Computed values

Compound & Space group & Theory & Remark & Mean separation ⟨d⟩ between indium and its 10 closest neighbors [Å] \\
\hline
orthorhombic InAlMn & #74 & r2SCAN meta-GGA & not the ground state & 2.935 \\